Calculated properties

Cu₂HgGeS₄ (001) [I4̄2m] with a Mo₂B (001) [I4/mcm] overlayer / r²SCAN+rVV10 (remark: this method failed a lab check: work of separation) / work of separation: 3.06 J/m²
TiPtGe (110) [F4̄3m] with a ZnTe (110) [F4̄3m] overlayer, fit 2 / r²SCAN+rVV10 / work of separation: 1.56 J/m² / minimum distance across the interface d_min: 2.46 angstrom / interface dipole barrier: 0.0327 eV
Nb₂₁S₈ (110) [I4/m] with a PtSe₂ (0001) [P3̄m1] overlayer / r²SCAN+rVV10 / work of separation: 2.92 J/m² / minimum distance across the interface d_min: 2.45 angstrom / Φ(PtSe₂) − Φ(Nb₂₁S₈): 1.30 eV
Sb (0001) [R3̄m] with a Ti₂AlN (0001) [P6₃/mmc] overlayer / r²SCAN+rVV10 / work of separation: 2.12 J/m² / minimum distance across the interface d_min: 2.62 angstrom / Φ(Ti₂AlN) − Φ(Sb): 0.672 eV
P63/m Ti3Se4(10-10) on P-6m2 TaN(10-10) / r²SCAN+rVV10 / work of separation: 1.58 J/m² / minimum distance across the interface d_min: 1.92 angstrom / Φ(Ti₃Se₄) − Φ(TaN): -1.81 eV
BaSe₃ (001) [P4̄2₁m] with a NiSi (001) [Pnma] overlayer / r²SCAN+rVV10 (remark: this method failed a lab check: work of separation) / work of separation: 1.55 J/m²
GeSe (100) [Pnma] with an Al₅C₃N (0001) [P6₃/mmc] overlayer / r²SCAN+rVV10 / work of separation: 0.572 J/m² / minimum distance across the interface d_min: 2.79 angstrom / interface dipole barrier: -0.0563 eV
Fm-3m GdSb(100) on Fm-3m CoSi2(111) / r²SCAN+rVV10 / work of separation: 1.61 J/m² / minimum distance across the interface d_min: 2.67 angstrom / Φ(GdSb) − Φ(CoSi₂): -1.13 eV
Gd₂BiO₂ (001) [I4/mmm] with a Cr₃C₂ (001) [Pnma] overlayer / r²SCAN+rVV10 / work of separation: 2.73 J/m² / minimum distance across the interface d_min: 2.95 angstrom / Φ(Cr₃C₂) − Φ(Gd₂BiO₂): 0.787 eV
PdCoO₂ (011̄2) [R3̄m] with a Na (110) [Im3̄m] overlayer / r²SCAN+rVV10 / work of separation: 1.45 J/m² / minimum distance across the interface d_min: 2.22 angstrom / Φ(Na) − Φ(PdCoO₂): -2.20 eV
Pm-3m AuZn(110) on P21/c La2Si2O7(011) / r²SCAN+rVV10 (remark: this method failed a lab check: work of separation) / work of separation: 0.943 J/m²
film of Ag (111) on C-terminated W₂C (110) / r²SCAN+rVV10 / work of separation: 2.03 J/m² / effective work of adhesion min(W_sep, 2γ_metal): 2.03 J/m² / wetting angle θ: 50.3 degrees / vertical distance across the interface: 2.11 angstrom
B₆O (101̄1) [R3̄m] with an YMg (100) [Pm3̄m] overlayer, fit 2 / r²SCAN+rVV10 (remark: this method failed a lab check: work of separation) / work of separation: 4.04 J/m²
Pnma Ni3B(010) on F-43m AlP(110) / r²SCAN+rVV10 (remark: this method failed a lab check: work of separation) / work of separation: 3.65 J/m²
CaPtO₃ (110) [Cmcm] with an YPt₃ (110) [Pm3̄m] overlayer / r²SCAN+rVV10 (remark: this method failed a lab check: work of separation) / work of separation: 3.25 J/m²
La (0001) [P6₃/mmc] with a PtTe (0001) [R3̄m] overlayer / r²SCAN+rVV10 / work of separation: 2.07 J/m² / minimum distance across the interface d_min: 3.09 angstrom / Φ(PtTe) − Φ(La): 1.40 eV
Ge (100) [Fd3̄m] with a Pr₂O₃ (0001) [P3̄m1] overlayer, fit 3 / r²SCAN+rVV10 / work of separation: 0.907 J/m² / minimum distance across the interface d_min: 1.81 angstrom / interface dipole barrier: -1.12 eV
BaHBr (001) [P4/nmm] with a TiN (100) [Fm3̄m] overlayer / r²SCAN+rVV10 (remark: this method failed a lab check: work of separation) / work of separation: 0.363 J/m²
GaAs (110) [F4̄3m] with a SrAgP (101̄0) [P6₃/mmc] overlayer / r²SCAN+rVV10 / work of separation: 0.545 J/m² / minimum distance across the interface d_min: 2.45 angstrom / interface dipole barrier: -0.932 eV
Pm-3m ScPd3(100) on Pnma CaSnO3(010) / r²SCAN+rVV10 (remark: this method failed a lab check: work of separation) / work of separation: 3.11 J/m²
Fm-3m TbTe(100) on P-4m2 AlGaAs2(100) [zincblende (110)] / r²SCAN+rVV10 (remark: this method failed a lab check: work of separation) / work of separation: 0.894 J/m²
Fm-3m Ag(100) on I41/a BaWO4(001) / r²SCAN+rVV10 (remark: this method failed a lab check: work of separation) / work of separation: 0.535 J/m²
Pnma Co2Si(001) on I4/mmm Ba2PbO4(112) / r²SCAN+rVV10 (remark: this method failed a lab check: work of separation) / work of separation: 2.37 J/m²
Fm-3m Cu(111) on P-3m1 PtSe2(0001) / r²SCAN+rVV10 / work of separation: 1.27 J/m² / minimum distance across the interface d_min: 2.36 angstrom / Φ(Cu) − Φ(PtSe₂): 0.0497 eV